First-principles data

Within r2SCAN, the Mo3TaCN(100) surface (Imm2) (thickness t = 4.3 Å) is found to have a work function φ of 4.05 eV.
A (100)-oriented film of YTe2 (t ≈ 11 Å, outermost Te atoms replaced with S) was studied in HSEsol, where its work function φ equals 6.16 eV.
Within PBEsol+SOC, a (0001) film of NbAu4 (about 12 Å thick ({111} on the underlying cubic axes), with Hg for the outermost Au) is found to have a work function φ of 4.44 eV.
A (11-20)-oriented film of AuBa3 (t ≈ 14 Å, outermost Au atoms replaced with Pd) was studied in HSE06, where its work function φ equals 2.28 eV.
Within PBEsol, the (10-10) surface of Li2IrSi3 (P63/mmc) (8.6 Å film) is found to have a work function φ of 3.94 eV.
the RhIrLaAs2(100) surface (P4/nmm) (thickness t = 4.3 Å) was studied in rev-vdW-DF2, where its work function φ equals 3.82 eV.
Within PBEsol, the Pt2IrB2(100) surface (C2/m) (thickness t = 12.1 Å) is found to have a work function φ of 5.40 eV.
the GaPdNb(110) surface (I4mm) (thickness t = 10.2 Å) was studied in TM, where its work function φ equals 4.27 eV.
The (010) surface of Y5ZrSb6 (C2/m) (6.4 Å film) was studied in r2SCAN, where its work function φ equals 3.53 eV.
Within rev-vdW-DF2, a sheet of MnS2 (R-3m) (2 layers) is found to have a work function φ of 5.92 eV.
Within PBEsol, the RuMn4Nb5(110) surface (P4/mmm) (thickness t = 6.5 Å) is found to have a work function φ of 4.57 eV.
The (110) surface of VSnS4 (Imma) (7.4 Å film) was studied in PBEsol, where its work function φ equals 5.62 eV.
the MgBa(101) surface (P4/mmm) (thickness t = 12.1 Å) was studied in rev-vdW-DF2, where its work function φ equals 2.74 eV.
The (110) surface of Pd2Au2Cu (C2/m) (10.6 Å film) was studied in r2SCAN, where its work function φ equals 4.85 eV.
The (100) surface of YMnFeSi2 (I-4m2) (7.7 Å film) was studied in r2SCAN (remark: doubtful), where its work function φ equals 4.17 eV.
Within r2SCAN, the Al2Mo4WTa(11-20) surface (R-3m) (thickness t = 11.1 Å) is found to have a work function φ of 4.59 eV.